Computed values

At the rev-vdW-DF2//r2SCAN+rVV10 level, the reaction C2H2N3* + H2O → triazole + OH* at a full inhibitor layer of 1,2,4-triazole (bound by triazole → C2H2N3* + ½ H2; 5.4 per nm²) on Cu(111) (clean surface) (1.48 nm² cell) (remark: r2SCAN+rVV10 missed its lab check on layers' densities and losses) shows a ΔE, separated reactants → separated products of 0.47 eV. At the HSE06-D3(BJ)//r2SCAN+rVV10 level, the reaction C5H9O2* + H2O → tBuCOOH + OH* at a full inhibitor layer of pivalic acid (bound by tBuCOOH + OH* → C5H9O2* + H2O; 3.3 per nm²) on non-crystalline HfO<sub>2</sub> with 6.7 surface OH groups per square nanometer (1.19 nm² cell) (remark: r2SCAN+rVV10 missed its lab check on layers' densities and losses; a higher saddle may lie on the way; one patch of a glass that a learned potential made) shows an E<sub>TS</sub> relative to the separated reactants of 0.26 eV.